crystal, space group, functional, formation energy [eV/atom]
CGaTa3, "Cmcm, no. 63", DFT-r2SCAN, -0.56